Computed values

amorphous InGaZnO4 (cooled at 3 K/ps), O atom (bonded to 1 In and 2 Zn; 1.71 Å from the defect) at interstitial H (charge +1; as a hydroxyl; nearest metals Zn at 2.3 Å, Ga at 2.4 Å, Zn at 2.4 Å, In at 2.6 Å and Zn at 2.7 Å) by HSE06 on r2SCAN geometries (remark: such values missed their lab check; a learned potential made the glass) → ¹⁷O quadrupole coupling constant (C_Q) 4.67 MHz